Calculated properties

(101) surface of α-cristobalite SiO₂ with 4.9 Q³ silanols per nm², reaction O-Si(SiCl3)Cl2* + Me2NNH2 → O-Si(SiCl3)Cl(NHNMe2)* + HCl (co-reactant's ligand exchange; following O-H* + Si2Cl6 → O-Si(SiCl3)Cl2* + HCl; the grafted Si is bonded to one O of the surface; SiCl3 = trichlorosilyl), 1.63 nm² supercell
functional: HSE06-D3(BJ)//r2SCAN+rVV10 with a CCSD(T) cluster correction
remark: not checked against measurements
adsorption energy before reaction (negative if bound): -0.88 eV
reaction energy (from the separated reactants to the separated products): -0.07 eV
reaction energy (from the separated reactants to the adsorbed products, before desorption): -0.37 eV
desorption energy of the gaseous product: 0.30 eV

reaction NiH(tmeda)Cl* → Ni(tmeda)Cl* + H* on Al-terminated Ni2Al3(10-11), tmeda: tetramethylethylenediamine
functional: rev-vdW-DF2
remark: this method puts whole depositions too far uphill
reaction energy (each species adsorbed separately): -0.02 eV

amorphous In-Zn oxide (In:Zn = 1:2), Zn atom (neighbours O at 1.96, 1.96 and 2.03 Å; H at 1.62 Å; nearest metal In at 2.80 Å; 1.62 Å from the defect) at an O vacancy holding one H (charge -1; as H on metal; the missing O was bonded to 2 In and 2 Zn; nearest metals In at 1.9 Å, Zn at 2.1 Å, Zn at 2.1 Å, In at 2.2 Å and Zn at 3.5 Å)
functional: DFT (r2SCAN)
remark: not checked against measurements; a learned potential made the glass; it may ionize in a larger cell; metals trap two of the electrons, and in HSE06 such forms are almost never as stable as charge +1; without the cell's charged background, about 0.2 eV higher per unit of positive charge; with the core hole its sign may differ
initial-state Zn 1s binding-energy shift (relative to its element's mean in the defect-free film): 0.57 eV
initial-state Zn 1s binding-energy shift (relative to the same atom without the defect): 0.30 eV

4H-carborundum, Al on the Si site neighboring Mg on the Si site, 4H, charge state 0, S = 3/2, hexagonal and quasi-cubic Si sites, approximately Cs symmetry
functional: DD-PBE0 on HSE06 geometries
net spin on all the Al atoms: 0.01 electrons
net spin on all the C atoms: 2.73 electrons
net spin on all the Mg atoms: 0.15 electrons
net spin on all the Si atoms: 0.11 electrons

reaction Ti(CH3)Cp2* → Ti(CH3)(Cp)* + (Cp)* on Si/Ti-terminated C54-TiSi2(131) (axes a < b < c)
functional: rev-vdW-DF2
Ti-C distance in the transition state (breaking bond): 2.86 Å
magnitude of the transition state's imaginary frequency (rigid slab): 73 cm-1
net Bader charge on the adsorbate in the transition state: -0.19 e
zero-point correction to the forward barrier: -0.02 eV

tetragonal (P42/nmc) ZrO2 with Sr on 3.12% of the cation sites and Nb on 6.25% of the cation sites, stress-free, one quasi-random Zr29Nb2SrO64 cell
functional: DFT-PBEsol
remark: the same calculation in r2SCAN+rVV10 missed its lab check
energy relative to the polar Pca21 phase: 5.3 meV per formula unit

stepped Si(001)-(2×1) (rebonded SB steps, otherwise clean), reaction SiCl3* → SiCl2* + Cl* (decomposition of an adsorbed fragment; the group's Cl moves to a surface Si atom that is two bonds from its site, and its Si atom bonds to a surface Si atom that is bonded to its site) at two neighbouring rebonded atoms at a step's foot (Si-SiCl3 and Si-Cl), 4.73 nm² surface cell
functional: transition-state theory on rev-vdW-DF2//r2SCAN+rVV10
remark: r2SCAN+rVV10 missed its lab check on barriers; a bare dimer is flat rather than buckled in some state; its electronic state is in doubt; the steps were kept buckled, though a level form with spins is lower in some methods
log10 of the rate constant of crossing the barrier in s⁻¹ (400 °C): 8.8
log10 of the rate constant of crossing the barrier in s⁻¹ (600 °C): 9.8
log10 of the rate constant of crossing the barrier in s⁻¹ (800 °C): 10.5
log10 of the rate constant of crossing the barrier in s⁻¹ (1000 °C): 10.9

monoclinic zirconium oxide, Ta interstitial
functional: DFT (r2SCAN)
distance from the Ta atom to its nearest neighbour, O (charge 0): 2.06 Å

CH₃CH₂CH₂N(CH₃)CH₃(ads) → CH₃CHCH₂N(CH₃)CH₃(ads) + H(ads) on NiSi(010) (Ni/Si termination, b < a < c)
functional: optB88-vdW//rev-vdW-DF2
remark: not checked against measurements
reaction energy (each species adsorbed separately): -0.60 eV

hexagonal lanthanum(III) oxide in #164, Bi on the La site, charge +1, spin 1/2, about C3v symmetry, nucleus: La with 7 O at 2.37 to 2.77 Å, 4.67 Å from the atom with the most spin, mean of 3 alike
functional: PBEsol on HSE06 geometries
remark: this charge is never the stable one; the isotropic part lacks core polarization
isotropic ¹³⁹La hyperfine coupling a: 15.9 MHz
axial ¹³⁹La hyperfine coupling b (A∥ = a + 2b): 1.03 MHz

gas-phase reaction CoCl₂ + (CH₃)₃CNH₂ → Co((CH₃)₃CNH)Cl + HCl
functional: collision-limit rate theory on PBE0-D3(BJ)//ωB97X-D3(BJ)
remark: the same calculation in ωB97M-V missed its lab check on rates; no saddle was found, and the real rate may be far lower; the pair may be trapped as a complex
log10 of an upper bound on the rate constant in cm³ molecule⁻¹ s⁻¹ (100 °C, high-pressure limit): -20.1
log10 of an upper bound on the rate constant in cm³ molecule⁻¹ s⁻¹ (200 °C, high-pressure limit): -17.9
log10 of an upper bound on the rate constant in cm³ molecule⁻¹ s⁻¹ (300 °C, high-pressure limit): -16.4
log10 of an upper bound on the rate constant in cm³ molecule⁻¹ s⁻¹ (400 °C, high-pressure limit): -15.4

non-crystalline In-Ga oxide of metal composition In:Ga = 1:5, O atom (neighbours Ga at 1.85 Å (which has 4 O), Ga at 1.90 Å (4 O), Ga at 1.92 Å (5 O); 3.09 Å from the defect) at an O vacancy holding one H (charge -1; as H on metal; the missing O was bonded to 3 Ga; nearest metals Ga at 1.8 Å, Ga at 1.8 Å, Ga at 2.6 Å, Ga at 3.4 Å and Ga at 3.5 Å)
functional: HSE06 on r2SCAN geometries
remark: such values missed their lab check; a learned potential made the glass; metals trap two of the electrons, and in HSE06 such forms are almost never as stable as charge +1; includes a lasting rearrangement of the glass
quadrupole coupling C_Q of ¹⁷O: -4.11 MHz
field-gradient asymmetry η: 0.77

the aqueous equilibrium [Ga(CH3N5)2(OH)2(H2O)2]⁺ ⇌ [Ga(CH2N5)(CH3N5)(OH)2(H2O)] + H2O + H⁺, ligand, in any protonation state: 5-aminotetrazolate
functional: PBE0-D3(BJ)/SMD//B3LYP-D4 with 12 explicit outer waters
remark: the same calculation in ωB97M-V/SMD missed its lab check; the method's mean absolute error on like measurements is 2.2 log units; a structure keeps a stray imaginary mode
pKa at 25 °C: 2.5

C-for-Si substitution in the near-interface region of the SiO₂/4H-SiC(11̄00) stack, 0.3 Å deep in the 4H-SiC at interface 2, bonded to 3 C atoms and 1 O atoms
functional: TASK
remark: one site in one model; a metastable level in HSE06; the same calculation in HSE06 missed its lab check
transition level above valence band of 4H-SiC (+1/0): 0.00 eV
transition level above valence band of 4H-SiC (0/-1): 2.95 eV

cubic yttrium(III) oxide in #206, Ca on the Y site neighboring F on the O site, lowest-energy configuration for each charge state
functional: DFT (r2SCAN)
remark: the supercell may bias an open shell's anisotropy; not checked against measurements
lowest principal value of the elastic dipole (positive if it expands the crystal) (charge -1, Fermi level at the valence band top): 3.0 eV
middle principal value of the elastic dipole (positive if it expands the crystal) (charge -1, Fermi level at the valence band top): 5.0 eV
highest principal value of the elastic dipole (positive if it expands the crystal) (charge -1, Fermi level at the valence band top): 5.5 eV

amorphous Ga-Zn oxide (Ga:Zn = 5:1), O atom (bonded to 2 Ga and 1 Zn; 3.04 Å from the defect) at an O vacancy with one H 2.1 Å away (charge -1; as H on metal; the missing O was bonded to 3 Ga; the metals nearest to the vacant site are Ga at 1.5 Å, Ga at 1.7 Å, Ga at 2.5 Å, Ga at 3.5 Å and Zn at 3.5 Å)
functional: HSE06 on r2SCAN geometries
remark: such values missed their lab check; a learned potential made the glass; metals trap two of the electrons
quadrupole coupling C_Q of ¹⁷O: 4.77 MHz

a free-standing (0001) film of 6 cation layers cut from wurtzite (P63mc) GaN, 2×2 cell, with 1 × (N³⁻ added on the positive face and N³⁻ taken off on the negative face) per 35 Å² cell
functional: r2SCAN+rVV10
remark: not checked against measurements
polar displacement in the film's middle as a share of the bulk's (along the bulk's direction): 97 %
polar displacement of the cations relative to the anions in the film's middle (in-plane magnitude): 0.000 Å
polar displacement of the cations relative to the anions in the film's middle (toward the positive face): 0.624 Å

amorphous In-Zn oxide (In:Zn = 1:5), Zn atom (bonded to 4 O; 2.22 Å from the defect) at interstitial H (charge +1; as a hydroxyl; nearest metals Zn at 2.2 Å, Zn at 2.4 Å, Zn at 2.5 Å, Zn at 2.6 Å and Zn at 3.0 Å)
functional: HSE06 on r2SCAN geometries
remark: such values missed their lab check; a learned potential made the glass; includes a lasting rearrangement of the glass
quadrupole coupling C_Q of ⁶⁷Zn: -22.8 MHz

interstitial Rh solute atom in hydrogen-containing amorphous silicon nitride (SiN:H, 20% H), in charge state 0, mean value across supercells
functional: r2SCAN+rVV10 on r2SCAN geometries
remark: not checked against measurements; the glass is a bond-switching model; a lower path may be missing; the guest binds to a flaw of the glass in some cells
barrier to migrate 10 Å from its lowest site: 2.09 eV

H interstitial in amorphous In-Hf-Zn-O (In:Hf:Zn = 3:1:2), site-averaged, E_F at the CBM, relative to ½H₂
functional: hybrid DFT (HSE06)
remark: a learned potential made the glass; not checked against measurements; some of its traps are shallow in r2SCAN, and may ionise in a larger cell
formation energy (charge -1): 0.37 eV

HfO2 in Pca21, Mg on Hf's site next to a vacancy of O, charge +1, spin 1/2, on the O site with 3 Hf at a mean 2.10 Å, about C1 symmetry, nucleus: O with 3 Hf at 2.04 to 2.23 Å, 2.56 Å from the atom with the most spin
functional: r2SCAN on HSE06 geometries
remark: this charge is never the stable one; the electron may be partly the host's own
quadrupole coupling eQVzz/h of ¹⁷O: 1.97 MHz
net spin on the atom (in its Voronoi cell): 0.105 electrons

non-crystalline In-Ga oxide of metal composition In:Ga = 3:1, O atom (neighbours Ga at 1.96 Å (which has 4 O), Ga at 1.97 Å (4 O), In at 2.17 Å (4 O); 2.24 Å from the defect) at an O vacancy (charge +2; the missing O was bonded to 3 In and 1 Ga; nearest metals Ga at 2.0 Å, In at 2.3 Å, In at 2.7 Å, In at 2.8 Å and In at 3.1 Å)
functional: r2SCAN ΔSCF
remark: not checked against measurements; a learned potential made the glass; without the cell's charged background, about 0.2 eV higher per unit of positive charge
core-level O 1s binding-energy shift (relative to its element's mean in the defect-free film): 1.07 eV

bare θ-TaN(0001), ending in Ta, surface Ta atom (bonded to 3 N, and to O of the adsorbate; level with the adsorbate-free surface's top heavy atom; one of 6 alike) beside reacted RuO4 (split into Ru (on Ta) and 4 × O (on Ta)), adsorbate coverage of 1.12 per nm²
functional: PBEsol ΔSCF on r2SCAN+rVV10 geometries
remark: its lab check passed, but had no case like this; the surface is metastable, as it has a lower form; its calibration, in a metal, may not carry over; other products may be lower
core-level Ta 4f7/2 binding energy (from the Fermi level, calibrated to one measured line): 22.95 eV

prereaction complex for the ligand exchange PtF₆(g) + SiH₃N(CH₃)₂(g) → Pt(N(CH₃)₂)F₅(g) + SiH₃F(g), total spin 1
functional: PBE0-D3(BJ)//ωB97X-D3(BJ)
remark: not checked against measurements; strong spin-orbit coupling is left out
enthalpy at 298 K relative to the separated reactants: -246.9 kJ/mol